Computed values

When La2Mn2O3Te2 (I4/mmm) (on the lattice of La2Mn2O3Se2) is calculated with HSE06, the average nearest-neighbor distance is 2.372 Å and the mean bond length between the Te site and its 4 nearest neighbours is 2.871 Å.
When the Mn-Co compound MnCo3 (Pm-3m) is calculated with PBEsol, the softest optical mode frequency at q = 0 (negative if unstable) is 232.1 cm^-1.
We ran PBEsol on MgHg3SeTe3 (Cm) and found that its Debye temperature from elastic constants is 140.6 K.
When InPS3 (Cmc21) is calculated with MACE-MPA-0+D3(BJ) (machine-learned potential), the atomic volume is 21.1 A^3/atom.
When Li2MgGeTe4 (I-4) is calculated with CHGNet 0.3.0 (machine-learned potential), the atomic volume is 31.1 A^3/atom.
We ran PBEsol on SrGeP2O8 (C2/m) and found that its bulk modulus B is 82 GPa.
When the beryllium mercury tin arsenide BeHgSn2As4 (I-4) is calculated with r²SCAN (remark: doubtful), the average lattice thermal conductivity at 300 K is 4.649 W m-1 K-1, the κph(300 K) perpendicular to the c axis is 5.046 W m-1 K-1, the lattice contribution to the c-axis thermal conductivity at 300 K is 3.855 W m-1 K-1 and the average lattice thermal conductivity of the isotopically pure crystal at 300 K is 4.743 W m-1 K-1.
When Sr2LuBiO6 (C2/m) is calculated with MS0 (remark: doubtful), the harmonic mean of the directional hole effective masses is 1.241 m₀.
When the sodium lead sulfide Na2Pb2S3 (C2/m) is calculated with PBEsol, the effective mass of electrons is 0.49 m₀.
When the barium lanthanum tantalum oxide Ba2LaTaO6 (C2/m) is calculated with HSE12, the calculated VBM–CBM gap is 5.55 eV.
We ran HSE06 on HgMg5S3Se3 (P3m1) and found that its atomic volume is 25.0 A^3/atom.
We ran PBEsol on the cadmium mercury sulfide CdHg6S7 (R3m) and found that its softest optical mode frequency at q = 0 (negative if unstable) is 15.94 cm^-1.
We ran CAM-B3LYP+SOC on Ga2NP (P-4m2) and found that its calculated VBM–CBM gap is 4.09 eV.
We ran HSE06 on the Ba-Sr-Pd-Zn compound BaSrPd2Zn2 (P-3m1) and found that its stiffness matrix element C44 is 22.37 GPa, its Hill-averaged Poisson ratio is 0.311, its polycrystalline longitudinal sound velocity is 3.430 km s⁻¹, its transverse sound velocity vt of the polycrystalline aggregate is 1.796 km s⁻¹ and its Debye temperature from elastic constants is 202.2 K.
When the hafnium lead oxide HfPbO4 (P-421m) is calculated with PBEsol, the calculated smallest valence-to-conduction band gap at the same k-point is 0.939 eV.
When the radium indium hydride RaIn2H6 (R3m) is calculated with HSE06, the effective mass of electrons is 0.53 m₀.